Computed values

gaseous Ir(C2H4), name: (ethylene)iridium by ωB97M-V//ωB97X-D3(BJ) (remark: a ground state's spin is unsure; spin-contaminated) => ΔE for anion relaxation from the neutral equilibrium structure -0.03 eV
tetragonal Al2Cu [I4/mcm], unsupported (110) film with a thickness of 0.57 nm, made, 5 atomic planes, both surfaces truncated at the Al plane 1.35 Å above the next Al plane, current in the [1-1-1] direction at 300 K by RPBE on rescaled r²SCAN geometries (remark: not checked against measurements) => ballistic conductance per unit width at E − E_F = -0.2 eV 6.98 G₀/nm, ballistic conductance per unit width at E − E_F = -0.1 eV 7.26 G₀/nm, ballistic conductance per unit width at E − E_F = +0.1 eV 7.57 G₀/nm, ballistic conductance per unit width at E − E_F = +0.2 eV 6.91 G₀/nm
the gas-phase oxidative addition MoBr4 + Si2H6 → Mo(SiH3)2Br4 by r²SCAN-D4//ωB97X-D3(BJ) (remark: the same calculation in ωB97M-V missed its lab check on transition metals' reaction enthalpies) => reaction enthalpy ΔH_r (298 K) 113.7 kJ mol⁻¹
α-Al2O3, C-O pair (C_Al–O_i), minimum-energy configuration at every charge state by DD-r²SCAN (remark: not checked against measurements) => (+/-) CTL above the VBM 4.04 eV, pressure coefficient of ε(+1/-1) − E_V 17 meV/GPa, pressure coefficient of E_C − ε(+1/-1) 33 meV/GPa
alpha-Ga2O3 [R-3c], interstitial Fe by r²SCAN with HSE06 band edges (remark: a lower state may be missing; less sure for a partly filled d or f shell; the host's gap may be too narrow) => (2+/+) CTL above the VBM 4.28 eV, (2+/+) CTL below the CBM 0.35 eV
MgO, O-site C (C_O), charge -2, Oh symmetry, local vibrational mode: the only one, 3-fold degenerate by DFT (r2SCAN) => kinetic energy fraction of the mode localized on the 6th largest contributor of the 6 Mg neighbors at 2.06 Å from the defect C 0.02
gaseous WO(SiH3)(OH)Cl2 by ωB97X-D3(BJ) => total dipole moment 2.57 D
Al atom occupying an Ru site in amorphous Ru50Ta50, site average by DFT (r2SCAN) (remark: not checked against measurements; a learned potential made the glass; only 1 site gave a value; sites were chosen for an easy hop of the host's atom) => binding energy of the solute–V_Ru pair at neighbouring sites (positive = bound) -0.10 eV, energy barrier for hopping into an adjacent Ru vacancy 0.95 eV